Computed values

Within Boltzmann equation in r2SCAN+rVV10, chalcopyrite BeSnAs2 is found to have a coherence fraction κC/(κP + κC) at 300 K from r2SCAN BTE calculations of 0.43 %, a ratio of κL in the most conductive direction to that in the least conductive at 300 K (Boltzmann transport, r²SCAN) of 1.16, a lattice contribution to the thermal conductivity along the least conducting axis at 300 K, calculated by solving the BTE with the r²SCAN functional of 22.78 W m-1 K-1, a r2SCAN BTE mode-averaged phonon linewidth normalized by frequency at 300 K of 0.28 % and an average lattice thermal conductivity at 300 K from the Boltzmann transport equation with r2SCAN of 25.15 W m-1 K-1.